First-principles data

DFT-PBE gives the zinc blende silicon carbide (110) surface (H-terminated 6.2 Å slab) an electron affinity of 2.7 eV.
DFT-PBEsol gives the ordered In$_{0.75}$Al$_{0.25}$N (11-20) surface in P3m1 (8.6-Å-thick slab) an electron affinity of 4.8 eV.
HSE06@PBE predicts that the Al2 Ga1 Sb3 (11-20) surface in P3m1 (8.8-Å-thick slab) has an electron affinity of 3.8 eV.
In the lab, SiO2 (phase not stated) shows an electron affinity of 0.9 eV. DFT-r2SCAN predicts that the alpha-quartz silica (0001) surface in P3$_{2}$21 (9.1-Å-thick slab) has an electron affinity of 4.5 eV.
DFT-HSE06 gives the Lu1 Ni1 P1 (110) surface in F-43m (4.1-Å-thick slab) (remark: doubtful: the step to a band edge, which was taken from another method's bands, may not hold here) an electron affinity of 2.6 eV.
DFT-PBE predicts that the cubic scandium nitride (001) surface (6.7-Å-thick slab) has an electron affinity of 3.4 eV.
DFT (LDA) predicts that the ordered In$_{0.6}$Al$_{0.4}$As (11-20) surface in R3m (4.2-Å-thick slab) has an electron affinity of 3.7 eV.
PBE+D3(BJ) predicts that a sheet of InGaSe3 in R3m (1 layer) (remark: doubtful) has an electron affinity of 5.7 eV.